First-principles data

Formula; Space group; System; Theory; Remark; Result
Au3Ni5; I-4m2; -; GGA-PBEsol; -; "density of states within about 0.2 eV of the Fermi energy 1.498 states/eV per atom; spin polarisation of the electronic states near the Fermi level -72.64 %; modulus of rigidity (Hill average) 61.66 GPa; VRH-averaged elastic modulus E 167.9 GPa; C11 248.0 GPa; C12 185.7 GPa"
TiMo2S4Te2; P3m1; -; rev-vdW-DF2; -; density of states within about 0.2 eV of the Fermi energy 0.384 states/eV per atom
SnTaNbTe6; Cm; -; HSE; doubtful; density of states within about 0.2 eV of the Fermi energy 0.344 states/eV per atom
PdNiSn6; P-1; -; HSE; -; density of states within about 0.2 eV of the Fermi energy 0.394 states/eV per atom
IrAgCu2Ga4; P3m1; -; DFT-LDA; -; density of states within about 0.2 eV of the Fermi energy 0.229 states/eV per atom
PdAu2In2; P-3m1; with the lattice vectors of CoAu2In2; DFT-LDA; -; density of states within about 0.2 eV of the Fermi energy 0.361 states/eV per atom
TiV2C2; Immm; -; r²SCAN; -; density of states within about 0.2 eV of the Fermi energy 0.383 states/eV per atom
Ta3WS6; R3; +1.6% axial strain in the [11-20] direction; GGA-PBEsol; -; "density of states within about 0.2 eV of the Fermi energy 0.525 states/eV per atom; E_strain 1.097 meV per atom; uniaxial stress σ (positive in tension) 1.217 GPa"
MnCo2PdNi4; P-4m2; -; r²SCAN; doubtful: the cell isn't fully relaxed; "density of states within about 0.2 eV of the Fermi energy 0.843 states/eV per atom; spin polarisation of the electronic states near the Fermi level -67.21 %; highest spin moment of any atom 3.617 μB"
Rh4CuAl3; Pmmm; at 4.5 gigapascals; revTPSS; -; density of states within about 0.2 eV of the Fermi energy 0.413 states/eV per atom
MoNi3; R-3m; with the lattice vectors of MoPd3; GGA-PBEsol; -; "density of states within about 0.2 eV of the Fermi energy 1.740 states/eV per atom; avg. Fermi velocity v_F 2.264 10⁵ m/s"
NbCrPt6; P4/mmm; -; BEEF-vdW; -; "density of states within about 0.2 eV of the Fermi energy 0.775 states/eV per atom; spin polarisation of the electronic states near the Fermi level 57.10 %; highest spin moment of any atom 3.235 μB"
Co2NiAl3; P4/mmm; -; DFT-LDA; -; density of states within about 0.2 eV of the Fermi energy 0.593 states/eV per atom
Mg2Fe3Al; R-3m; -; DFT-LDA; -; "density of states within about 0.2 eV of the Fermi energy 1.066 states/eV per atom; spin polarisation of the electronic states near the Fermi level -27.94 %; modulus of rigidity (Hill average) 64.12 GPa; VRH-averaged elastic modulus E 161.6 GPa; C11 188.9 GPa; C12 78.87 GPa"
Y2Sc2Ge2N; I4/mmm; -; MS2; -; density of states within about 0.2 eV of the Fermi energy 0.763 states/eV per atom
C11b Cr2Al; I4/mmm; +2% [100] uniaxial strain, lateral dimensions fixed; HSE12; -; "density of states within about 0.2 eV of the Fermi energy 0.398 states/eV per atom; avg. Fermi velocity v_F 5.536 10⁵ m/s"